Computed values

Compound; Symmetry; System; Method; Remark; Result
In4Sc2Ag5Pd; I4mm, #107; -; DFT (r2SCAN); -; volume 20 Å³ per atom
Au3Cu2; -; (001) film, about 13 Å thick ({111} on the underlying tetragonal axes), with Ag for the outermost Au; HISS+SOC; -; calculated band gap 0.0 eV
Sr2Ag2Ga; C2/c; -; DFT (PBEsol); -; elastic Debye temperature 187.3 K
PrAu2Si2; I4/mmm, #139; -; MACE-MPA-0 (machine-learned potential); -; formation energy -0.6 eV per atom
Y2Pd3CuGa4; P-4m2, #115; Va_Pd^0 (5-fold site), 30-atom cell; DFT (PBEsol); -; density of states within about 0.4 eV of the Fermi level 0.567 states/eV per atom
HfZrTi2Se8; C2/m, #12; 2D sheet, 1 layer; rev-vdW-DF2; -; density of states within about 0.2 eV of the Fermi level 0.159 states/eV per atom
Li3NbO4; Pmn2_1, #31; -; r2SCAN+D3(BJ)-ATM; -; calculated smallest direct gap 5.926 eV
AgCu3Al2; P3m1; neutral Cu vacancy (site 3 of 3), 54-atom cell, from the pure elements; r2SCAN+SOC; doubtful: it includes the strain energy of another functional's geometry; formation energy 0.9 eV